First-principles data

Crystal  Space group  System  Theory  Result
KNaTa2O6  P4/mmm  +2.4% biaxial strain in the (110) plane, other dimensions held  PBE  average nearest-neighbour interatomic distance 2.192 angstrom; min. O–1NN distance 2.027 angstrom; longest center-to-vertex distance in the O coordination polyhedron 2.072 angstrom
Ni<sub>8</sub>CoFe<sub>2</sub>Mn  P4/mmm, no. 123  -4.5% uniaxial strain along [001], other dimensions held  PBE  average nearest-neighbour interatomic distance 2.446 angstrom; min. Fe–1NN distance 2.439 angstrom; longest center-to-vertex distance in the Fe coordination polyhedron 2.505 angstrom